[RPBE ΔSCF on r²SCAN+rVV10 geometries] bare Ru(0001) surface, N atom (bonded to 2 C and Zr, and to Ru of the surface; one of 3 alike) of intact adsorbed ZrCp(NMe2)3, areal coverage of 0.99 per square nanometer (remark: not checked against measurements): core-level N 1s binding-energy shift (relative to N bonded to 2 C and Zr in gaseous ZrCp(NMe2)3, after adding the adsorbate-free surface's work function) = 0.86 eV
[RPBE ΔSCF on r²SCAN+rVV10 geometries] clean (100)-oriented TiN surface, N atom (bonded to H, C and N) of intact adsorbed benzotriazole, areal coverage of 0.86 per square nanometer (remark: not checked against measurements): core-level N 1s binding-energy shift (relative to N bonded to H, C and N in gaseous benzotriazole, after adding the adsorbate-free surface's work function) = -3.02 eV